According to r²SCAN+rVV10, Nd-doped tetragonal (P42/nmc) ZrO2 with Nd on 6.25% of cation sites and compensating vacancies on 1.56% of O sites (clamped to the polar phase's (111) plane at +2% biaxial strain, in its own lowest orientation, one quasi-random Zr30Nd2O63 cell) (remark: the tetragonal cell is distorted, and is tetragonal only on average) has an effective coordination number of Nd of 7.7, a mean bond length of Nd of 2.407 Å, an effective coordination number of Zr of 6.4, a mean bond length of Zr of 2.146 Å, an effective coordination number of O of 3.3 and a mean bond length of O of 2.156 Å.